DFT results

MVS predicts that the (100) surface plane of As2BaCrCu in I-4m2 (4.1 Å film) has a net magnetic moment μ of 0.60 μB/atom.